Relaxed structures from a DFT study of Mn on In's site at the In core of the perfect 60° dislocation in InP (F-43m)

They can include metastable forms and reference structures, such as a clean host or a free molecule. Learned potentials proposed many of the starting structures, and made any amorphous part.

The defect in the dipole's cell (In287MnP288, charge +2, net moment 4 μB), relaxed in r2SCAN:
576
Lattice="19.6787 -20.5315 -0.9592 23.5939 20.5315 0.4259 0 0 16.707" pbc="T T T"
P 23.926 -3.838 -0.065
In 19.055 -2.964 -0.066
In 26.335 -2.982 -0.054
P 16.711 -3.867 0.041
P 21.71 -7.239 0.123
P 29.036 -7.237 0.136
In 24.116 -6.397 0.091
P 31.427 -3.705 0.07
P 21.516 -17.529 0.214
In 23.976 -16.653 0.201
P 24.132 -14.09 0.224
In 26.578 -13.266 0.229
P 26.623 -10.686 0.193
In 21.788 -9.795 0.2
In 29.055 -9.837 0.219
In 16.907 -6.406 0.208
In 31.451 -6.32 0.185
P 11.414 -0.629 0.241
In 16.9 -16.585 0.276
P 16.977 -14.055 0.34
In 19.378 -13.198 0.264
P 19.387 -10.65 0.263
In 14.623 -9.838 0.396
P 14.551 -7.311 0.402
In 12.056 -3.081 0.448
P 12.242 -10.701 0.537
In 33.931 -3.01 0.451
In 9.816 -6.611 0.645
P 42.111 -0.46 0.594
In 37.92 0.69 0.619
P 7.405 -7.333 0.769
P 9.796 -4.122 0.804
P 33.892 -0.448 0.843
P 38.052 3.164 0.785
In 5.342 -2.937 0.932
Mn 31.668 0.634 0.932
In 33.421 4.066 0.884
In 35.852 7.318 0.889
P 31.164 2.994 1.038
P 33.444 6.566 1.002
P 6.036 -0.452 1.142
In 1.306 0.475 1.105
In 31.013 10.682 1.111
In 8.569 0.39 1.16
P 9.215 2.898 1.198
In 28.674 7.336 1.185
P 28.622 9.862 1.213
In 11.797 3.612 1.286
In 26.477 3.87 1.34
P 11.774 6.253 1.262
P 26.322 6.416 1.299
In 14.19 7.207 1.322
P 14.203 9.82 1.259
P 21.482 9.817 1.343
In 16.636 10.67 1.326
In 23.882 10.689 1.308
P 23.942 13.248 1.349
P 16.71 13.259 1.33
In 26.337 14.144 1.299
P 16.864 2.962 1.449
P 19.118 6.395 1.383
In 21.524 7.254 1.368
In 19.156 14.085 1.372
P 19.378 16.659 1.442
P 26.53 16.696 1.397
In 21.84 17.545 1.441
P 14.92 -0.545 1.498
P 24.131 2.96 1.466
In 19.275 3.831 1.473
In 17.269 0.414 1.635
P 22.183 -0.451 1.725
P 29.599 -0.337 1.683
In 24.557 0.427 1.715
P 20.281 -3.836 2.043
In 22.666 -2.978 2.002
P 27.659 -3.8 2.069
In 15.502 -2.998 2.112
In 30.075 -2.854 2.092
P 25.364 -7.24 2.192
In 20.49 -6.385 2.207
In 27.785 -6.378 2.211
In 20.375 -16.643 2.311
P 20.528 -14.087 2.349
In 22.947 -13.221 2.315
P 22.989 -10.658 2.291
P 30.27 -10.734 2.321
In 25.41 -9.813 2.275
P 18.109 -7.254 2.298
P 32.71 -7.18 2.301
P 17.945 -17.551 2.359
In 15.824 -13.202 2.448
In 18.196 -9.798 2.358
In 35.177 -6.393 2.45
P 15.813 -10.672 2.474
In 13.357 -6.488 2.502
P 13.225 -3.968 2.503
P 35.327 -3.795 2.481
In 37.845 -3.007 2.548
In 11.041 -9.909 2.642
P 11.008 -7.402 2.712
P 38.491 -0.472 2.736
In 41.026 0.454 2.702
In 6.275 -6.448 2.874
In 8.763 -3.176 2.92
In 34.504 0.791 2.894
In 36.964 3.999 2.937
P 6.363 -3.911 2.999
P 34.545 3.261 3.009
P 37.019 6.506 2.977
In 29.987 3.922 3.116
In 32.246 7.359 3.107
P 2.422 -0.429 3.188
In 4.886 0.473 3.204
P 5.474 2.995 3.249
P 29.892 6.458 3.225
P 32.216 9.872 3.179
P 9.541 -0.738 3.295
In 7.984 3.803 3.273
P 8.101 6.382 3.284
In 10.567 7.183 3.336
In 12.998 10.731 3.334
In 27.445 10.717 3.309
P 13.142 2.85 3.403
P 27.679 2.993 3.429
P 15.454 6.374 3.428
In 25.121 7.274 3.389
P 17.856 9.816 3.42
P 25.067 9.826 3.388
In 20.277 10.668 3.432
P 27.474 13.257 3.375
In 22.768 14.11 3.442
In 13.579 0.284 3.473
In 15.565 3.792 3.505
In 22.913 3.844 3.537
P 22.74 6.398 3.458
In 17.878 7.239 3.461
P 20.349 13.238 3.457
P 22.985 16.671 3.522
In 25.408 17.586 3.491
P 20.529 2.974 3.578
In 28.21 0.494 3.674
P 18.551 -0.447 3.763
P 25.855 -0.449 3.809
In 20.93 0.432 3.775
P 23.932 -3.836 4.116
In 19.055 -2.963 4.112
In 26.34 -2.977 4.119
P 16.707 -3.861 4.223
P 31.545 -3.583 4.247
P 21.71 -7.244 4.301
P 29.079 -7.194 4.313
In 24.116 -6.396 4.268
P 21.52 -17.529 4.394
In 23.978 -16.648 4.379
P 24.138 -14.084 4.403
In 26.584 -13.253 4.407
In 19.356 -13.222 4.444
P 19.38 -10.669 4.44
P 26.639 -10.669 4.37
In 21.781 -9.803 4.378
In 29.073 -9.806 4.393
In 16.908 -6.401 4.387
In 31.501 -6.236 4.363
P 11.435 -0.663 4.407
In 16.831 -16.653 4.461
P 16.957 -14.106 4.523
In 14.628 -9.842 4.576
P 14.556 -7.316 4.574
In 12.065 -3.117 4.611
In 34.14 -2.931 4.582
P 12.243 -10.689 4.719
In 9.815 -6.629 4.819
P 42.122 -0.467 4.774
P 7.402 -7.342 4.942
In 37.48 0.477 4.886
P 9.797 -4.137 4.974
P 34.986 -0.441 4.971
P 38.014 2.985 4.976
In 5.327 -2.939 5.094
In 35.857 7.334 5.089
In 33.44 4.084 5.191
P 33.448 6.583 5.185
P 5.993 -0.445 5.302
In 8.49 0.407 5.293
In 1.314 0.474 5.284
P 31.112 3.161 5.26
In 28.682 7.31 5.317
In 31.011 10.672 5.282
P 9.202 2.895 5.37
P 11.773 6.254 5.44
P 14.204 9.823 5.437
P 28.623 9.842 5.372
In 11.786 3.614 5.454
In 26.474 3.865 5.512
P 26.324 6.41 5.469
In 14.191 7.21 5.498
In 21.524 7.254 5.543
P 21.481 9.817 5.519
In 16.638 10.677 5.502
In 23.88 10.689 5.481
P 23.937 13.249 5.523
P 16.706 13.268 5.503
In 19.152 14.103 5.542
In 26.331 14.145 5.471
P 16.865 2.963 5.624
P 24.128 2.959 5.633
In 19.277 3.832 5.646
P 19.119 6.396 5.558
P 19.359 16.679 5.6
P 26.517 16.698 5.569
In 21.831 17.542 5.615
P 14.921 -0.533 5.689
In 17.283 0.415 5.809
P 22.192 -0.451 5.888
P 29.341 -0.429 5.879
In 24.569 0.428 5.851
P 20.283 -3.838 6.219
P 27.678 -3.803 6.24
In 22.666 -2.979 6.177
In 15.508 -2.99 6.299
In 30.118 -2.901 6.289
In 31.408 0.864 6.279
P 25.37 -7.24 6.368
In 20.49 -6.388 6.384
In 27.791 -6.379 6.384
P 17.945 -17.56 6.536
In 20.367 -16.646 6.487
P 20.527 -14.091 6.526
In 22.945 -13.222 6.492
P 22.991 -10.659 6.467
P 30.273 -10.723 6.496
In 18.194 -9.807 6.533
In 25.412 -9.812 6.45
P 18.109 -7.261 6.473
P 32.718 -7.165 6.478
In 15.815 -13.215 6.624
In 35.184 -6.39 6.635
P 15.811 -10.682 6.655
In 13.366 -6.512 6.677
P 13.237 -3.991 6.669
P 35.36 -3.803 6.684
In 11.042 -9.904 6.825
In 37.877 -3.001 6.753
P 11.008 -7.398 6.893
P 38.574 -0.497 6.918
In 41.024 0.446 6.876
In 6.263 -6.465 7.045
In 8.723 -3.233 7.079
In 34.022 0.711 7.098
In 36.969 3.953 7.084
P 6.323 -3.925 7.168
P 34.585 3.175 7.222
P 37.021 6.472 7.153
In 29.92 4.049 7.342
In 32.258 7.377 7.294
P 9.425 -0.755 7.412
P 2.434 -0.429 7.372
In 4.901 0.477 7.397
P 5.478 2.999 7.428
P 29.872 6.554 7.421
P 32.215 9.887 7.359
In 7.986 3.805 7.452
P 8.104 6.385 7.461
In 10.566 7.192 7.511
In 13 10.743 7.508
In 27.442 10.706 7.469
P 27.462 13.247 7.544
P 13.143 2.909 7.595
P 27.655 3.005 7.62
P 15.461 6.389 7.606
P 22.741 6.397 7.632
In 17.887 7.248 7.639
In 25.122 7.273 7.561
P 17.859 9.824 7.596
P 25.063 9.824 7.561
In 20.28 10.677 7.607
P 20.347 13.248 7.628
In 22.768 14.113 7.62
In 13.686 0.406 7.688
In 15.592 3.816 7.687
In 22.911 3.842 7.709
P 22.984 16.675 7.698
In 25.411 17.587 7.672
P 20.527 2.974 7.752
P 18.555 -0.448 7.936
In 20.934 0.433 7.94
In 28.075 0.491 7.918
P 25.76 -0.474 7.998
P 11.453 -0.825 8.109
P 23.931 -3.844 8.29
In 19.061 -2.964 8.288
In 26.343 -2.991 8.291
In 24.116 -6.403 8.444
P 16.716 -3.869 8.394
P 31.566 -3.577 8.443
P 26.64 -10.667 8.546
P 21.71 -7.249 8.477
P 29.083 -7.191 8.49
In 31.508 -6.234 8.545
P 21.522 -17.53 8.567
In 16.825 -16.664 8.635
In 23.978 -16.648 8.559
P 24.139 -14.084 8.579
In 26.585 -13.251 8.585
In 19.353 -13.226 8.62
P 19.38 -10.673 8.616
In 21.78 -9.807 8.555
In 29.074 -9.803 8.572
In 16.908 -6.411 8.561
P 16.958 -14.115 8.697
In 14.625 -9.841 8.756
P 14.552 -7.312 8.763
In 12.032 -3.229 8.781
In 34.174 -2.902 8.776
P 12.245 -10.698 8.895
In 9.805 -6.639 8.999
P 42.137 -0.465 8.952
In 37.466 0.447 9.001
P 7.391 -7.34 9.12
P 35.004 -0.428 9.101
P 38.022 2.962 9.14
P 9.745 -4.146 9.157
In 5.342 -2.937 9.285
In 33.452 4.078 9.324
In 35.858 7.321 9.255
P 31.1 3.187 9.422
P 33.446 6.58 9.367
P 6.052 -0.444 9.478
In 8.569 0.403 9.535
In 1.317 0.472 9.467
P 9.224 2.904 9.543
In 28.654 7.358 9.517
In 31.007 10.675 9.464
P 11.775 6.277 9.619
P 14.207 9.831 9.612
P 28.61 9.879 9.556
In 26.335 14.144 9.65
In 11.803 3.652 9.672
In 26.451 3.874 9.703
P 19.123 6.399 9.737
P 26.313 6.419 9.651
In 14.198 7.22 9.681
In 21.529 7.257 9.72
P 21.483 9.823 9.696
In 16.642 10.678 9.681
In 23.884 10.691 9.659
P 16.714 13.264 9.685
P 23.938 13.252 9.702
In 19.159 14.096 9.727
P 26.526 16.699 9.749
P 16.873 2.967 9.804
P 24.111 2.961 9.816
In 19.286 3.834 9.828
P 19.378 16.664 9.799
In 21.84 17.547 9.799
P 14.913 -0.53 9.855
In 17.282 0.419 9.981
In 24.52 0.429 10.048
P 22.158 -0.461 10.07
P 29.322 -0.421 10.052
P 20.279 -3.843 10.395
P 27.67 -3.805 10.419
In 22.662 -2.985 10.351
In 31.409 0.867 10.389
P 25.368 -7.242 10.544
In 15.498 -3.005 10.453
In 30.105 -2.897 10.46
P 22.99 -10.66 10.644
In 25.412 -9.815 10.628
P 18.107 -7.264 10.65
In 20.487 -6.393 10.558
In 27.789 -6.382 10.56
P 17.953 -17.564 10.708
In 20.371 -16.647 10.661
P 20.528 -14.092 10.702
In 22.946 -13.223 10.668
P 30.273 -10.72 10.675
In 18.192 -9.81 10.708
P 32.721 -7.167 10.657
In 15.812 -13.22 10.792
P 15.81 -10.685 10.83
In 35.188 -6.394 10.814
In 13.359 -6.48 10.863
P 13.216 -3.952 10.873
P 35.369 -3.81 10.874
In 37.881 -2.992 10.934
In 11.044 -9.896 10.996
In 41.015 0.444 11.04
P 11.009 -7.389 11.069
P 38.562 -0.484 11.077
In 6.272 -6.446 11.229
In 34.031 0.677 11.221
In 36.958 3.94 11.226
In 8.753 -3.176 11.287
P 37.019 6.462 11.323
P 6.354 -3.907 11.356
P 34.575 3.154 11.376
P 2.454 -0.432 11.542
In 29.903 4.072 11.504
In 32.258 7.379 11.47
P 32.218 9.891 11.537
P 9.534 -0.738 11.62
In 4.928 0.468 11.576
P 5.485 2.996 11.601
In 7.993 3.802 11.633
P 8.106 6.383 11.635
P 29.865 6.575 11.592
In 10.567 7.197 11.698
In 25.121 7.276 11.749
P 25.065 9.828 11.743
In 13.001 10.741 11.686
In 27.441 10.721 11.665
P 27.47 13.261 11.729
P 13.152 2.859 11.764
P 27.65 3.007 11.797
P 15.461 6.379 11.781
P 22.741 6.399 11.813
In 17.884 7.246 11.818
P 17.859 9.824 11.778
In 20.28 10.675 11.788
P 20.348 13.246 11.817
In 22.768 14.114 11.801
In 13.596 0.29 11.853
P 20.531 2.974 11.937
In 15.574 3.798 11.863
In 22.914 3.844 11.902
P 22.984 16.675 11.884
In 25.413 17.586 11.853
P 18.544 -0.446 12.117
In 20.925 0.432 12.129
In 28.054 0.49 12.094
P 25.742 -0.475 12.172
P 23.92 -3.847 12.465
In 19.051 -2.964 12.461
In 26.327 -2.991 12.465
In 24.11 -6.406 12.619
P 16.704 -3.864 12.565
P 31.552 -3.586 12.612
P 21.527 -17.53 12.741
In 23.985 -16.653 12.734
P 26.639 -10.673 12.723
In 21.779 -9.807 12.73
P 21.705 -7.25 12.653
P 29.077 -7.196 12.667
In 16.907 -6.403 12.735
In 31.502 -6.244 12.722
In 16.838 -16.655 12.798
P 24.141 -14.088 12.754
In 26.587 -13.258 12.761
In 19.355 -13.223 12.794
P 19.379 -10.671 12.792
In 29.072 -9.808 12.751
P 11.431 -0.63 12.751
P 16.958 -14.108 12.869
In 14.625 -9.83 12.925
P 14.551 -7.303 12.938
In 12.052 -3.083 12.989
In 34.156 -2.929 12.955
P 12.245 -10.686 13.067
P 42.142 -0.469 13.114
In 37.458 0.473 13.144
In 9.816 -6.613 13.176
P 7.403 -7.328 13.299
P 9.794 -4.123 13.339
P 35.006 -0.449 13.26
P 38.031 2.973 13.295
In 35.857 7.335 13.414
In 5.339 -2.935 13.466
In 33.465 4.074 13.472
P 33.452 6.578 13.542
In 1.333 0.471 13.636
P 31.089 3.257 13.582
In 31.011 10.687 13.64
P 6.043 -0.452 13.668
In 8.575 0.394 13.682
P 9.22 2.901 13.722
In 28.664 7.344 13.71
P 28.619 9.87 13.741
In 11.802 3.62 13.827
P 11.777 6.259 13.792
P 26.319 6.414 13.834
P 14.208 9.822 13.786
In 23.883 10.691 13.839
In 26.336 14.145 13.833
In 26.481 3.868 13.903
P 19.122 6.398 13.914
In 14.194 7.21 13.854
In 21.527 7.255 13.9
P 21.484 9.818 13.874
In 16.639 10.681 13.863
P 16.705 13.272 13.875
P 23.941 13.251 13.879
In 19.151 14.103 13.91
P 26.528 16.698 13.928
P 14.933 -0.537 14.033
P 16.869 2.966 13.981
P 24.131 2.965 14.003
In 19.279 3.834 14.006
P 19.356 16.678 13.997
In 21.83 17.544 13.983
P 29.29 -0.435 14.213
In 17.281 0.42 14.17
In 24.545 0.433 14.246
P 22.174 -0.452 14.255
In 31.356 0.908 14.418
In 22.661 -2.979 14.529
P 20.277 -3.837 14.569
P 27.645 -3.815 14.59
In 15.502 -2.998 14.642
In 30.073 -2.916 14.614
P 25.358 -7.248 14.719
In 20.488 -6.387 14.735
In 27.776 -6.392 14.733
In 20.378 -16.643 14.833
In 22.948 -13.223 14.841
P 22.987 -10.661 14.82
In 25.408 -9.82 14.802
P 18.107 -7.257 14.825
P 32.711 -7.187 14.832
P 17.951 -17.549 14.884
P 20.529 -14.087 14.876
P 30.27 -10.734 14.851
In 18.193 -9.802 14.883
In 15.815 -13.206 14.96
P 15.81 -10.674 15.002
In 13.358 -6.472 15.039
In 35.168 -6.382 15.002
P 13.221 -3.951 15.046
P 35.301 -3.782 15.101
In 37.83 -3.014 15.137
In 11.047 -9.895 15.173
P 11.011 -7.388 15.246
P 38.54 -0.486 15.228
In 41.048 0.454 15.199
In 33.996 0.714 15.293
In 6.276 -6.445 15.407
In 36.969 3.974 15.354
P 6.362 -3.908 15.532
In 8.76 -3.17 15.455
P 34.602 3.149 15.536
P 37.016 6.486 15.489
In 32.258 7.386 15.64
P 2.441 -0.429 15.727
P 32.22 9.895 15.712
P 9.524 -0.729 15.805
In 4.918 0.463 15.753
P 5.481 2.991 15.781
In 7.991 3.794 15.808
In 29.968 4.042 15.758
P 8.104 6.376 15.814
P 29.879 6.55 15.785
In 27.446 10.716 15.844
P 13.145 2.849 15.934
In 10.568 7.182 15.867
In 25.122 7.278 15.926
P 25.067 9.829 15.92
In 12.999 10.725 15.858
P 27.475 13.256 15.907
In 13.561 0.273 15.997
P 27.695 2.984 15.984
In 15.564 3.791 16.037
P 15.456 6.374 15.958
P 22.742 6.398 15.991
In 17.879 7.239 15.993
P 17.858 9.817 15.952
In 20.279 10.669 15.963
P 20.352 13.239 15.987
In 22.771 14.11 15.977
In 25.417 17.588 16.028
P 20.529 2.974 16.112
In 22.913 3.842 16.077
P 22.992 16.672 16.056
P 18.552 -0.446 16.3
In 20.93 0.433 16.311
P 25.795 -0.46 16.367
In 28.141 0.461 16.352
